PET-OMat-S (machine-learned potential) predicts that Ga substituting for Si (site 2 of 2) in α-Si3N4 (P31c) (1 in 12) has a substitution energy of 3.0 eV. r²SCAN gives S substituting for P (8-fold site) in Sr3P4 (Cc) (1 in 16) a substitution energy of -0.2 eV. GGA-PBE gives Ga substituting for Al in CuAlSn2O6 (R3) (1 in 4) a substitution energy of 2.8 eV. r²SCAN gives Fe replacing Co in CoNi2Si6 (#71) (on 1 of 4 sublattice sites) a substitution energy of 0.5 eV. GGA-PBE predicts that Y replacing Lu in Cu5Lu (#119) (1-in-4 doping, with -2% equibiaxial strain parallel to (001)) (remark: doubtful: it includes the strain energy of another functional's geometry) has a substitution energy of 0.0 eV. GGA-PBE gives Ga substituting for Hg in potarite (PdHg) (P4/mmm) (1 in 16) (remark: doubtful) a substitution energy of -0.6 eV. PET-OMat-S (machine-learned potential) gives P replacing C in rock-salt CTa (on 1 of 16 sublattice sites) a substitution energy of 1.7 eV. PET-OMat-S (machine-learned potential) predicts that Si replacing Al (site 5 of 5) in Al10MoW (#149) (on 1 of 30 sublattice sites) has a substitution energy of 0.2 eV.